Task: estimate the DFT-r2SCAN result for yttrium-site strontium (site 3 of 3) in Ag4Y3Mg [P4/mmm] (1 out of 12).
Answer: length of lattice vector a 5.047 Å, unit-cell parameter c 7.180 Å, average bond length at the dopant site (8 nearest neighbors) 3.275 Å and relative change in mean atomic volume 1.314 %

Q: What does DFT-HSE06 give for carbon-site boron (site 1 of 3) in Zr6C5 [C2/m] (1 out of 15) (remark: doubtful: it includes the strain energy of another functional's geometry)?
A: The substitution energy E_sub is 1.26 eV.

Q: What does DFT-r2SCAN give for a neutral carbon vacancy in Nb5TiC3 [R3] (36-atom supercell, referenced to the pure elements)?
A: The formation energy is 2.91 eV.

Task: estimate the WC result for a neutral H interstitial in Sc6InN7 [R-3] (28-atom cell, from the pure elements) (remark: doubtful: it includes the strain energy of another functional's geometry).
Answer: formation energy 1.02 eV

Task: estimate the MACE-MPA-0 (machine-learned potential) result for GaIn3Zn2Pd8Sc2 [Immm] (remark: doubtful: it relaxed to a cell whose proportions differ from the given one's by over 8%).
Answer: polycrystalline shear modulus in the Voigt-Reuss-Hill approximation 28.51 GPa, Young's modulus (Voigt–Reuss–Hill average) 78.73 GPa, frequency of the highest optical mode at Γ in the computed cell 216.6 cm⁻¹, E_mix (ref. ScPd4ZnGa2 and ScPd4ZnIn2, both Immm) 2.153 meV per atom, Hill-averaged Poisson ratio 0.381 and isotropic aggregate VP 3.998 km/s

Task: estimate the DFT-PBEsol result for platinum-site hafnium in Pt2B [P6_3/mmc] (1 out of 16).
Answer: density of states N(E) averaged over approximately EF ± 0.4 eV 0.410 states/eV per atom

Q: What does SCAN give for VTiN2 [P4/mmm]?
A: The V/N is 9.0 Å³/atom.

Task: estimate the DFT-r2SCAN result for the (10-10) surface of Hf6Si2P [P-62m] (12.4 Å film).
Answer: density of states N(E) averaged over approximately EF ± 0.2 eV 0.626 states/eV per atom

Task: estimate the DFT-PBEsol result for Zn3Cd3Te3SSe2 [Cm].
Answer: V/N 27.2 Å³/atom

Q: What does DFT-HSE06 give for niobium-site cadmium in A15 IrNb3 (1 out of 24)?
A: The density of states N(E) averaged over approximately EF ± 0.4 eV is 0.454 states/eV per atom.

Q: What does DFT-PBEsol give for the CuPt6Co5 (010) surface [Cmmm] (17.1 Å slab)?
A: The specific surface energy is 2.62 J/m².

Task: estimate the DFT-PBEsol result for a neutral scandium vacancy (site 1 of 2) in GaInScN3 [P3m1] (36-atom supercell, referenced to the pure elements).
Answer: formation energy 10.05 eV

Task: estimate the DFT-PBEsol result for Zn2CaSi2 [I4/mmm].
Answer: density of states N(E) averaged over approximately EF ± 0.2 eV 0.203 states/eV per atom

Task: estimate the DFT-r2SCAN result for a neutral antimony-on-phosphorus antisite defect in Al2In2PSb3 [P-4m2] (periodic cell with 32 atoms).
Answer: mean radial displacement of the defect's first coordination shell (positive outward) 0.186 Å and displacement d_max of the most displaced host atom 0.187 Å

Q: What does DFT-r2SCAN give for nitrogen-site arsenic (site 2 of 2) in In3NP2 [Cm] (1 out of 6)?
A: The substitution energy E_sub is -0.97 eV.

Q: What does DFT-HSE06 give for a two-dimensional structure of Pt2SSe2Te [P2_1] (2-layer slab)?
A: The calculated lowest direct bandgap is 2.010 eV and the reciprocal of the direction-averaged inverse hole effective mass is 0.856 mₑ.